Simulation summary

Substitutional antimony on the titanium site (site 3 of 3) in Ti3PbO7 in P2_1/m, no. 11 (site fraction 1/12) was studied in r2SCAN, where its a-axis lattice constant equals 6.634 Å, its b lattice parameter equals 3.835 Å, its length of lattice vector c equals 10.77 Å, its mean dopant–neighbour distance over the 6 closest atoms equals 1.992 Å and its per-atom volume change ΔV/V0 equals 1.287 %.

Within r2SCAN+D3(BJ)-ATM, a neutral Zr vacancy in Zr4ZnGa in P4/mcc (24-atom cell, from the pure elements) (remark: doubtful: it includes the strain energy of another functional's geometry) is found to have an E_form of 3.48 eV.

Within r2SCAN+rVV10, SrCrF5 in C2/c is found to have a largest local magnetic moment (spin contribution) of 2.515 Bohr magnetons.

Within MS-PBEl, AgYSe2 in P-3m1, no. 164 (remark: doubtful: it includes the strain energy of another functional's geometry) is found to have a formation energy of -1.21 eV/atom.

Within MS1, the (101) surface of Ti5In4Al in P4/mmm (11.6 Å film) is found to have a calculated band-gap energy of 0.00 eV.

Within HSE06, the neutral ruthenium vacancy in RuMgAs in Pnma, no. 62 (24-site supercell, all Δμ = 0 relative to the elemental phases) (remark: doubtful: it includes the strain energy of another functional's geometry) is found to have an E_form of 1.12 eV.

Within r2SCAN+D4, the (100) surface plane of Zn2CdMg2Se5 in I-4m2, no. 119 (t_film = 6.2 Å) is found to have a calculated lowest direct bandgap of 2.247 eV.

CoPt2 in Cmcm was studied in PBEsol, where its net magnetization equals 0.85 μB/atom.